Calculated properties

When the reaction SiH2Br2(g) → SiH2Br* + Br* (dissociative adsorption) at two bonded surface atoms (bare Ge and bare Ge) on otherwise hydrogen-covered germanium (110) surface (1.36 nm² supercell) is calculated with r2SCAN+rVV10, the change in activation energy on including ZPE, with the adsorbed state as the initial state is -0.01 eV, the ΔZPE of the transition state relative to the separated reactants is 0.00 eV, the zero-point vibrational contribution to ΔE_ads in the pre-reaction state is 0.01 eV and the change in zero-point energy from the separated reactants to the product is 0.02 eV.

We ran optB86b-vdW on r2SCAN geometries on vacancy-mediated indium diffusion in NbSi2 (P6_222, no. 180) (replacing silicon, with a silicon-site vacancy as its partner) (remark: not checked against measurements) and found that its solute–vacancy binding enthalpy at 0 K (positive when the pair is bound) is 0.25 eV.